DFT results

According to DFT-r2SCAN, ScSn$_2$Ge (space group Cmcm) has a D(E) averaged from about 0.4 eV below to about 0.4 eV above E$_F$ of 0.362 states/eV per atom.

At the DFT-r2SCAN level, neutral As$_{\mathrm{i}}$ in In$_4$GaAsSb$_4$ (space group R3m) (calculated in a cell of 30 atoms) (remark: doubtful: a missing or small moment may come from starting with too little spin, or none) shows a D(E) averaged from about 0.4 eV below to about 0.4 eV above E$_F$ of 0.126 states/eV per atom.

According to HISS, neutral Va$_{\mathrm{Ti}}$ (next to 7 Rh and 1 Ti) in Ti$_4$Rh$_3$ (space group R$\bar{3}$) (calculated in a cell of 28 atoms) has a D(E) averaged from about 0.4 eV below to about 0.4 eV above E$_F$ of 0.625 states/eV per atom.

According to AM05, Ta$_{\mathrm{Co}}$ in Co$_3$Si (space group P6$_3$/mmc) (1 in every 18 substituted) has a D(E) averaged from about 0.4 eV below to about 0.4 eV above E$_F$ of 1.265 states/eV per atom.

At the r2SCAN+SOC level, Ru$_3$Pd$_4$ (space group C2/m) shows a D(E) averaged from about 0.4 eV below to about 0.4 eV above E$_F$ of 1.177 states/eV per atom.

According to vdW-DF2, CuAl2-type AgIn$_2$ has a D(E) averaged from about 0.4 eV below to about 0.4 eV above E$_F$ of 0.494 states/eV per atom.

According to HISS, a neutral Ta vacancy in Ti3TaC (space group C2/m) (30-atom cell) has a D(E) averaged from about 0.4 eV below to about 0.4 eV above E$_F$ of 0.630 states/eV per atom.

At the DFT-HSE06 level, neutral Ge$_{\mathrm{In}}$ in Sr$_5$InGe$_2$ (space group Fmmm) (calculated in a cell of 32 atoms) shows a D(E) averaged from about 0.4 eV below to about 0.4 eV above E$_F$ of 0.556 states/eV per atom.

At the HISS+SOC level, B$_6$N$_3$P$_2$As (space group P3m1) shows a D(E) averaged from about 0.4 eV below to about 0.4 eV above E$_F$ of 0.004 states/eV per atom.

According to DFT-HSE06, Hf$_{\mathrm{Sr}}$ (site 1 of 2) in Sr$_3$SbO$_6$ (space group R$\bar{3}$) (1 in every 12 substituted) has a D(E) averaged from about 0.4 eV below to about 0.4 eV above E$_F$ of 0.402 states/eV per atom.

At the DFT-HSE06 level, LaYGaAl (space group F$\bar{4}$3m) shows a D(E) averaged from about 0.4 eV below to about 0.4 eV above E$_F$ of 0.339 states/eV per atom.

According to DFT-r2SCAN, a neutral Rh vacancy (site 5 of 5) in Rh14CuAl (space group P4/mmm) (32-atom cell) has a D(E) averaged from about 0.4 eV below to about 0.4 eV above E$_F$ of 1.263 states/eV per atom.

At the r2SCAN+rVV10 level, neutral As$_{\mathrm{Mn}}$ in MnRu$_2$As (space group P4/mmm) (calculated in a cell of 32 atoms) shows a D(E) averaged from about 0.4 eV below to about 0.4 eV above E$_F$ of 0.524 states/eV per atom, a spin polarization near the Fermi level of 61.07 %, a total magnetic moment per cell of 27.37 μB and a maximum site-projected spin moment of 3.741 μB.

According to DFT-PBEsol, P$_{\mathrm{N}}$ in MgZr$_3$N (space group Pm$\bar{3}$m) (1 in every 8 substituted) has a D(E) averaged from about 0.4 eV below to about 0.4 eV above E$_F$ of 0.594 states/eV per atom.

According to DFT-PBEsol, L21 Co$_2$MnGa has a D(E) averaged from about 0.4 eV below to about 0.4 eV above E$_F$ of 0.713 states/eV per atom, a spin polarization near the Fermi level of 58.40 % and a maximum site-projected spin moment of 2.575 μB. In experiments on it, the ordered moment is 3 μB (L21, for Mn).

According to DFT-r2SCAN, Nb$_2$TiC$_3$ (space group C2/m) has a D(E) averaged from about 0.4 eV below to about 0.4 eV above E$_F$ of 0.325 states/eV per atom.